Compound  System  Functional  Remark  Result
amorphous TiO$_{2}$ with 4.1×10¹⁴ OH/cm²  reaction O-H* + HfCl4 → O-HfCl3* + HCl at a full inhibitor layer of pyridine (bound by pyridine + H* → C5H6N*; 1.4 per nm²), lateral cell area: 1.46 nm²  rev-vdW-DF2//r2SCAN+rVV10  not checked against measurements; includes a rearrangement of the surface; one patch of a glass that a learned potential made; the reference layer relaxed to a lower form  reaction energy (from the separated reactants to the separated products) -0.26 eV
detachment of (CH$_{3}$)$_{3}$CN from the Mo adatom of Mo((CH$_{3}$)$_{3}$CN)* on Mo(111), with (CH$_{3}$)$_{3}$CN remaining on the surface  -  RPBE//rev-vdW-DF2  this method puts whole depositions too far uphill  reaction energy (each species adsorbed separately) 0.47 eV
loss of one H atom from adsorbed CH$_{4}$ to the Rh(111) surface, leaving CH$_{3}$* and H*  -  optB88-vdW//rev-vdW-DF2  not checked against measurements  reaction energy (each species adsorbed separately) 0.15 eV
CH$_{3}$F(ads) → CH$_{3}$(ads) + F(ads) on Si-terminated TaSi$_{2}$(10$\bar{1}$2)  -  RPBE//rev-vdW-DF2  not checked against measurements  reaction energy (each species adsorbed separately) -1.83 eV
bare Ru(0001) facet  reaction MoOCl4 → MoOCl3* + Cl* (dissociative adsorption), 1.01 nm² slab cell  rev-vdW-DF2//r2SCAN+rVV10  not checked against measurements; other bonds change too  reaction energy (from the separated reactants to the product) -4.93 eV
dissociation of Al(N(CH$_{3}$)$_{2}$)2(Cp)* into Al(N(CH$_{3}$)$_{2}$)(Cp)* and N(CH$_{3}$)$_{2}$* on Al/Ni-terminated NiAl(110)  -  RPBE//rev-vdW-DF2  this method puts whole depositions too far uphill  reaction energy (each species adsorbed separately) -0.02 eV
bare GaN(10-10)  etch step (*Cl)2(*N)GaCl → the surface without it + GaCl3(g) (GaCl3 leaving; once the site has reacted with 3 Cl2), 0.99 nm² cell  RPBE//r2SCAN+rVV10  not checked against measurements  reaction energy (to the separated products) 0.37 eV; desorption energy of the gaseous product 1.40 eV
amorphous SiO$_{2}$ with 4.1×10¹⁴ OH/cm²  reaction OH* + OctSH → C8H17S* + H2O (OctSH = 1-octanethiol), lateral cell area: 2.90 nm²  optB88-vdW//r2SCAN+rVV10  not checked against measurements; one patch of a glass that a learned potential made; the slab has a lower form  reaction energy (from the separated reactants to the adsorbed products) -0.93 eV; reaction energy (from the separated reactants to the separated products) -0.36 eV; desorption energy of the gaseous product 0.57 eV
a-Si:H (10% H, H$_{12}$Si$_{108}$ cell)  reaction Si-H + H2O → Si-OH + H2 of one molecule with one Si-H bond, average of 3 typical bonds  PBE0-D3(BJ) on r2SCAN+rVV10 geometries  the same calculation in r2SCAN+rVV10 missed its lab check on reaction energies; a learned potential made the glass; some cells of the glass have a lower form  reaction energy (from the free gas and the empty glass, with the by-product removed to the gas, negative if favourable) -0.44 eV
NO* dissociation to N* and O* on the Al/Ir-terminated IrAl(110) surface  -  RPBE//rev-vdW-DF2  not checked against measurements  reaction energy (each species adsorbed separately) -1.02 eV
surface reaction ZnCl(ads) + H(ads) → Zn(ads) + HCl(ads) on Cu(111)  -  r2SCAN+rVV10//rev-vdW-DF2  this method puts whole depositions too far uphill  reaction energy (each species adsorbed separately) 1.62 eV
decomposition of adsorbed SiFI to adsorbed SiI and adsorbed F on the silicon-terminated (10$\bar{1}$1) face of hexagonal MoSi$_{2}$  -  RPBE//rev-vdW-DF2  not checked against measurements; the surface itself rearranges  reaction energy (each species adsorbed separately) -0.26 eV
borophosphosilicate glass with three B and two P to 14 Si (modelled as Si28B6P4O75)  reaction B-O + H2 → B-H + H-O of one molecule with one B-O bond, at one 1.35 Å bond picked as typical, with the attacked B bonded to 3 O, and the leaving O to 1 B and 1 Si at an angle of 149° to the bond  r2SCAN+rVV10  this method missed its lab check on reaction energies; the glass is a bond-switching model; the attacked bond doesn't fully break  reaction energy (from the free gas and the empty glass, negative if favourable) 0.72 eV
SiHF* → SiH* + F* on the Si-terminated C54-TiSi$_{2}$(111) surface  -  rev-vdW-DF2  not checked against measurements  reaction energy (each species adsorbed separately) 0.28 eV
elementary step Al(CH3)2* + RhCl3* → Al(CH3)2Cl* + RhCl2* on Al/Rh-terminated RhAl(110)  -  rev-vdW-DF2  this method puts whole depositions too far uphill  reaction energy (each species adsorbed separately) -1.01 eV
amorphous InGaZnO$_{4}$ with 6.9×10¹⁴ OH/cm²  reaction O-H* + SiMe3(NMe2) → O-SiMe3* + HNMe2 (SiMe3(NMe2) = (dimethylamino)trimethylsilane), lateral cell area: 1.16 nm²  HSE06-D3(BJ)//r2SCAN+rVV10  not checked against measurements; one patch of a glass that a learned potential made; the slab has a lower form  reaction energy (from the separated reactants to the adsorbed products) -1.57 eV; reaction energy (from the separated reactants to the separated products) -0.99 eV; desorption energy of the gaseous product 0.58 eV